We ran HSE on Si incorporated on the C sublattice (site 1 of 6) in Ta2Mo3CrC6 (space group P3m1) (1 out of 24) and found that its substitutional energy is 3.04 eV.

We ran r2SCAN+SOC on La3GeS2 (space group Immm) and found that its heat of formation is -2.02 eV/atom.

When Rh incorporated on the Ni sublattice in Ni2SiO4 spinel (1 out of 16) is calculated with PBEsol+U, the net spin magnetic moment per cell is 31 Bohr magnetons and the largest single-site spin moment (m_max) is 1.797 Bohr magnetons.

When the (110) surface of inverse Heusler Fe2CoSi (space group F-43m) (3.9 Å film) is calculated with PBEsol+SOC, the density of electronic states g(E) within roughly 0.2 eV on either side of the Fermi level is 0.992 states/eV per atom, the largest single-site spin moment (m_max) is 2.625 Bohr magnetons and the largest absolute orbital contribution to an atom's magnetic moment is 0.070 Bohr magnetons.

We ran HISS on Zn8InGa3Mg4 (space group P-1) and found that its density of electronic states g(E) within roughly 0.4 eV on either side of the Fermi level is 0.282 states/eV per atom and its mixing energy relative to Zn2GaMg and Zn2InMg in the C2/m structure is 6.094 meV per atom.

When Li incorporated on the Au sublattice in Sr2Au (space group I4/mcm) (1 out of 8) is calculated with r2SCAN+SOC (remark: doubtful: it includes the strain energy of another functional's geometry), the substitutional energy is 1.75 eV.

When a neutral Cu-site vacancy (site 1 of 2) in Cu3AsSe4 (space group Pmn2_1) (simulation box of 32 atoms) is calculated with r²SCAN, the density of electronic states g(E) within roughly 0.4 eV on either side of the Fermi level is 0.332 states/eV per atom.

We ran MACE-MPA-0 (machine-learned potential) on Rh incorporated on the Ni sublattice in NiSi2 (space group Fm-3m) (1 out of 8) and found that its substitutional energy is -0.57 eV.

When LaPdGeP (space group P4/nmm) is calculated with rMS-RPBEl, the density of electronic states g(E) within roughly 0.4 eV on either side of the Fermi level is 0.482 states/eV per atom.

When a sheet of HfPt4S4Se6 (space group Cm) (1 layer) is calculated with EV93, the theoretical E_gap is 0.75 eV.

When a neutral K interstitial in FrKCl2 (space group R-3m) (simulation box of 28 atoms) is calculated with mTASK, the theoretical largest E_g near the Fermi energy is 7.889 eV and the theoretical energy of the lowest unoccupied state relative to the highest occupied state is 0.000 eV.

When the Sr3SeTe2(001) surface (space group Immm) (6.9 Å thick) is calculated with optB88-vdW, the ionization energy is 3.73 eV.

We ran r²SCAN on Ta2AlC MAX phase and found that its heat of formation is -0.62 eV/atom.

We ran SevenNet-0 (machine-learned potential) on the (10-10) surface of Sc3MnAl3Si2 (space group P-62m) (11.4 Å film) (remark: not the ground state) and found that its E_surf is 1.40 J/m2.

When Sn3S5Se (space group P31m) is calculated with rVV10 (remark: without LO-TO splitting), the maximum zone-center phonon frequency (no LO-TO splitting) is 303 cm-1.

We ran r2SCAN+rVV10 on the Pd2Ni2AgIn5(11-20) surface (space group P3m1) (8.8 Å thick) and found that its density of electronic states g(E) within roughly 0.2 eV on either side of the Fermi level is 0.528 states/eV per atom.

We ran HSE on a (0001)-oriented slab of CaY3 (t_film ≈ 11 Å, surface ∥ parent {0001}_hex, Sr replacing the outermost Ca) and found that its E_vac − E_F is 3.14 eV.

When YTi3Pd12 (space group P4/mmm) is calculated with GGA-PBEsol, the density of electronic states g(E) within roughly 0.4 eV on either side of the Fermi level is 0.255 states/eV per atom.

We ran SOGGA11-X on Cd2Zn3HgS3Se3 (space group Cm) (remark: doubtful: it includes the strain energy of another functional's geometry) and found that its mixing energy relative to Cd2Hg4S3Se3 and Cd2Zn4S3Se3 in the Cm structure is 4.179 meV per atom.

We ran r2SCAN+SOC on N incorporated on the S sublattice in ordered YTe0.5S0.5 (space group P6_3/mmc) (1 out of 8) and found that its substitutional energy is 1.46 eV.

We ran TM on CoInAgCu2 (space group Cmcm) (remark: doubtful: it includes the strain energy of another functional's geometry) and found that its mixing energy relative to CoAg2Cu2 and CoIn2Cu2 in the I4/mmm structure is -76.24 meV per atom.

We ran HSE on the (11-20) surface of SrLaCu2Sb2 (space group P-3m1) (4.4 Å film) and found that its density of electronic states g(E) within roughly 0.2 eV on either side of the Fermi level is 0.488 states/eV per atom.

When a neutral W-site vacancy in NbWMo2 (space group P4/mmm) (32-atom supercell, elemental reference states) is calculated with PET-OMAD-S (machine-learned potential), the defect formation energy is 4.07 eV.

When RbVN2 (space group I-42d) is calculated with vdW-DF-cx, the m_h* (harmonic average over directions) is 0.424 m₀.

When the (110) surface of Zr3ZnIn2 (space group P4/mmm) (4.4 Å film) is calculated with HISS, the density of electronic states g(E) within roughly 0.2 eV on either side of the Fermi level is 1.207 states/eV per atom.

When Ge incorporated on the C sublattice in Ti3SiCN (space group P-3m1) (1 out of 8) is calculated with r²SCAN, the density of electronic states g(E) within roughly 0.4 eV on either side of the Fermi level is 0.369 states/eV per atom.

When PbGeP2O8 (space group C2/c) is calculated with HSE, the theoretical largest E_g near the Fermi energy is 5.892 eV and the theoretical energy of the lowest unoccupied state relative to the highest occupied state is 5.892 eV.

When Y2ScAu2 (space group P4/mbm) is calculated with HSE (remark: doubtful: it includes the strain energy of another functional's geometry), the heat of formation is -0.72 eV/atom.

We ran mBEEF on a (100) film of MgNi2Si2 (about 11 Å thick (on the ordered crystal's own axes)) and found that its theoretical E_gap is 0.00 eV.

We ran PET-OMAD-S (machine-learned potential) on the AuSn3Sb(001) surface (space group P2_1/c) (5.9 Å thick) and found that its E_surf is 0.36 J/m2.

When Sc3Si5 (space group P31m) is calculated with r²SCAN, the lattice parameter along the a axis is 6.300 Å and the lattice parameter c is 3.885 Å.

When the (100) surface of Ba4SbTe2Br (space group I4/mmm) (10.3 Å film) is calculated with LDA, the theoretical lowest direct band-gap energy E_dir is 0.680 eV.